Computed values

compound & symmetry & system & method & remark & result \\
\hline
2H-AlN & - & B_{Al}-Si_{Al} & hybrid DFT (HSE06) & - & spin magnetic moment in the +2 charge state 1 μB; spin magnetic moment in the +1 charge state 0 μB; spin magnetic moment in the 0 charge state 1 μB; spin magnetic moment in the -1 charge state 0 μB \\
Mg₅TiZn₆(001) surface & Cmmm, no. 65 & terminated by a half layer of Mg, with 3 Zn beneath & DFT (r2SCAN) & - & workfunction 3.57 eV \\
Ba₂TiS₄(100) surface & Pnma, no. 62 & terminated by S (out of BaS), with Ba (out of BaS), Ba, 2 S, S, Ti, Ti, S, 2 S, Ba, BaS, BaS and Ba beneath, from the bulk band edges & r2SCAN+rVV10 & - & EA 2.53 eV \\
CaBiO₃ & P2₁/c, no. 14 & Vac_{Bi} defect, 2a site at x = 0, y = 0, z = 0, in equilibrium with the competing phases the host would decompose into & r2SCAN with HSE06 band edges & further charges may be stable; The perfect crystal gains by a distortion that a defect or a carrier set off in another calculation, so it is probably unstable at 0 K, and these numbers are for the undistorted form & formation energy (charge +3, Fermi level at VBM) -0.70 eV; formation energy (charge +1, Fermi level at VBM) 0.66 eV; formation energy (charge -1, Fermi level at VBM) 1.87 eV \\
FeAs2 & Pnnm & C on As's site & r2SCAN with HSE06 band edges & further charges may be stable & number of unpaired electrons per defect of charge +2 3; number of unpaired electrons per defect of charge -1 0.00 \\
La₃Ni₂As₂N₃(112) surface & I4/mmm, no. 139 & As-terminated, with LaN beneath & DFT (r2SCAN) & - & surface energy per unit area 0.90 J/m2 \\
Mg₂InSbN₄ & Pmn2₁, no. 31 & Mg_{In} defect & r2SCAN with HSE06 band edges & - & number of unpaired electrons per defect of charge +2 1; number of unpaired electrons per defect of charge +1 0.00; number of unpaired electrons per defect of charge 0 1; number of unpaired electrons per defect of charge -1 0.00 \\
YZnAsO & P4/nmm, no. 129 & self-trapped hole (STH) & DFT (r2SCAN) & no self-trapped carrier was found & trapping energy E_trap 0.00 eV \\
CaTi₂O₅(111) surface & Pbam, no. 55 & Ca-terminated, with 2 O beneath & DFT (r2SCAN) & - & outward displacement of the outermost Ca atoms relative to the slab centre -0.22 Å \\
corundum (Al₂O₃) & - & La_{Al}-Vac_{Al} & DFT (r2SCAN) & La_Al–v_Al can rearrange into a lower defect & metastable (−/2−) thermodynamic transition level above the valence band edge 1.49 eV \\
InGa2N3 & Cmc21 & N vacancy, site 4a at 0 0.19 0.59 & r2SCAN with HSE06 band edges & - & (3+/2+) thermodynamic transition level above the valence band edge 0.24 eV; (3+/2+) thermodynamic transition level below the conduction band edge 1.92 eV; (2+/+) thermodynamic transition level above the valence band edge 0.27 eV; (2+/+) thermodynamic transition level below the conduction band edge 1.89 eV; (+/0) thermodynamic transition level above the valence band edge 2.15 eV; (+/0) thermodynamic transition level below the conduction band edge 0.02 eV \\
delafossite YCuO2 & R-3m & interstitial H & hybrid DFT (HSE06) & - & (+/0) thermodynamic transition level above the valence band edge 1.79 eV; (+/0) thermodynamic transition level below the conduction band edge 2.12 eV; (0/−) thermodynamic transition level above the valence band edge 2.08 eV; (0/−) thermodynamic transition level below the conduction band edge 1.83 eV \\
Zr₀.₇₅Th₀.₂₅Ge₂ & Cmcm, no. 63 & random solid solution & DFT (r2SCAN) & - & mixing enthalpy 50.2 meV atom⁻¹; Ω (regular solution model) 0.803 eV per shared site; ρ 7.64 g/cc; relative excess volume V^E/V_Vegard 0.8 % \\
Ca2AlMoO6 & P21/c & (10-1) surface, ending in 2 O over O, from the bulk band edges & r2SCAN+U & - & ionization potential 4.96 eV \\
BaSn(PO4)2 & C2/m & K on Ba's site & r2SCAN with HSE06 band edges & further charges may be stable & PL band width W(300 K) for electron capture by the 0 state 0.84 eV \\
Ca₂Au₂Pb(110) surface & P4/mbm, no. 127 & terminated by a half layer of Pb, with Ca beneath & DFT (r2SCAN) & - & scalar surface stress ½ Tr f (positive if tensile) 0.5 N/m \\